Calculated properties

| compound | system | method | remark | ¹⁷O NMR quadrupolar coupling parameter C_Q [MHz] | quadrupolar asymmetry |
|---|---|---|---|---|---|
| amorphous InGaZnO4 (cooled at 270 K/ps) | O atom (bonded to 1 In and 2 Zn; to 1 In, 1 Ga and 2 Zn without the defect; 2.54 Å from the defect) at an O vacancy (charge 0; the missing O was bonded to 2 In, 1 Ga and 1 Zn; nearest metals Ga at 1.5 Å, Zn at 2.2 Å, In at 2.3 Å, In at 2.8 Å and Ga at 3.3 Å) | r²SCAN | such values missed their lab check; a learned potential made the glass | -3.92 | 0.87 |